formula  symmetry  case  method  remark  result
Sn3S2Se4  R3  -  PBE+D3(BJ)  without LO-TO splitting  highest Γ-point phonon frequency 295 cm-1
Cu₄PdNiSn₂ intermetallic  Pmm2  -  DFT (PBEsol)  -  cell volume per atom 13.9 Å³/atom
ordered Mg₀.₅Cd₀.₂₅Zn₀.₂₅O  C2/m  +2% biaxial strain in the (100) plane, other dimensions held  r2SCAN meta-GGA  -  elastic strain energy 9.750 meV/atom; average in-plane normal stress (+ tensile, − compressive) 7.088 GPa
HfP (hafnium phosphide)  P6₃/mmc  -  CHGNet 0.3.0 (machine-learned potential)  -  cell volume per atom 18.1 Å³/atom
LiNiAl₂ intermetallic  Fm3̄m  -  r2SCAN meta-GGA  -  cell volume per atom 12.5 Å³/atom
CSi₃  P3m1  -  DFT-LDA  -  DOS within ~0.2 eV of E_F 0.233 states/eV per atom; mean magnitude of the group velocity on the Fermi surface 5.665 10⁵ m/s
Pb3Ge3WO12  R3  -  HSE06@PBE  -  calculated energy band gap 4.87 eV
Sr₂ScTaO₆ (strontium scandium tantalum oxide)  P4/mmm  -  DFT (PBE)  doubtful  average electron effective mass 0.44 m_0
TiTaO₄ (titanium tantalum oxide)  Cmmm  -  DFT (PBE)  -  DOS within ~0.2 eV of E_F 0.519 states/eV per atom; electron spin polarization in an energy window around E_F 59.08 %; largest single-site spin moment (m_max) 0.401 μ_B
ordered Mg₀.₄Zn₀.₆S₀.₈Se₀.₂  R3m  +3% biaxial strain in the (0001) plane  PET-MAD-S 1.6 (machine-learned potential)  -  cell volume per atom 22.3 Å³/atom
Ba₃NbTi₂O₉ (barium niobium titanium oxide)  P4/mmm  -  revPBE  doubtful  DOS within ~0.4 eV of E_F 0.189 states/eV per atom
Sc2GaN3  C2/m  -1% uniaxial strain along [100]  DFT (PBE)  -  longest Ga bond length in the first coordination shell 2.299 Å; avg. transverse strain ε_T 0.247 %
La₂MnAlO₆ (lanthanum manganese aluminum oxide)  P4/mmm  at 2.5 GPa  DFT (PBEsol)  doubtful  net spin moment 0.35 μB/atom
ordered CdS₀.₂Se₀.₈  R3m  +3% biaxial strain in the (001) plane  DFT (PBE)  -  average electron effective mass 0.07 m_0
ordered W₀.₅Mo₀.₅N  Pmm2  +1% uniaxial strain along [100]  DFT (PBEsol)  -  mean magnitude of the group velocity on the Fermi surface 5.384 10⁵ m/s
AgCuAl2  P-6m2  +1% biaxial strain in the (10-10) plane  DFT-LDA  -  DOS within ~0.2 eV of E_F 0.253 states/eV per atom